First-principles data

TiS2 [#164], +1.5% biaxial strain in the (0001) plane by PBE+D3(BJ) → a-axis length 3.407 Å, lattice parameter c 5.478 Å, mass per unit volume 3.376 g/cm3, average nearest-neighbor distance 2.420 Å, d_min(S–first shell) 2.420 Å, maximum first-shell S–neighbour separation r_max 2.420 Å; vs observed: unstrained TiS2 (P-3m1): a = 3.41, c = 5.702 Å (298 K, powder X-ray diffraction), density 3.22 g/cm³ (293 K)
BaGa2H2 [#164], +1.5% uniaxial strain along [0001] by DFT (r2SCAN) (remark: without LO-TO splitting) → top zone-centre optical mode 1474 cm^-1